Calculated properties

| Formula | Symmetry | Functional | Result |
|---|---|---|---|
| monoclinic UZnF$_6$ | C2/m | r²SCAN+U | calculated energy band gap 2.06 eV |
| CeHf2N4 | Cmcm | r2SCAN | DOS at E$_F$ 0.013 per eV per atom |
| TiCoNi2 | I4/mmm | r2SCAN | Ni–Ni nearest-neighbor distance 2.51 angstrom; Ti–Co nearest-neighbor distance 2.51 angstrom |
| tetragonal Sn$_4$Pd$_3$La$_2$Ge | P-4m2 | r2SCAN | Ge-4p N(E$_F$) per eV per Ge atom 0.23 |